DFT results

- Y,Ce-codoped polar orthorhombic (Pca2_1) ZrO2 with Y on 6.25% and Ce on 3.12% of the cation sites and compensating vacancies on 1.56% of the O sites, σ = 0, Zr29Y2CeO63 SQS (one configuration), monodomain, direction 1 = longest axis, direction 3 = +P defined from the fluorite structure: r²SCAN (remark: not checked against measurements) piezoelectric coefficient d33 -1.7 pm/V, piezoelectric coefficient d31 -2.4 pm/V, piezoelectric coefficient d32 -3.2 pm/V, piezoelectric coefficient d15 -2.6 pm/V, piezoelectric coefficient d24 9.4 pm/V, film piezoelectric modulus d33,f under substrate clamping, along c -3.48 pm/V
- Al,Sc-codoped polar orthorhombic (Pca2_1) Hf0.5Zr0.5O2 with Al on 3.12% and Sc on 3.12% of the cation sites and compensating vacancies on 1.56% of the O sites, σ = 0, Hf15Zr15AlScO63 SQS (one configuration), monodomain, direction 1 = longest axis, direction 3 = +P defined from the fluorite structure: PBEsol (remark: not checked against measurements) piezoelectric coefficient d33 -2.1 pm/V, piezoelectric coefficient d31 -3.3 pm/V, piezoelectric coefficient d32 -2.3 pm/V, piezoelectric coefficient d15 -2.9 pm/V, piezoelectric coefficient d24 9.7 pm/V, film piezoelectric modulus d33,f under substrate clamping, along c -3.76 pm/V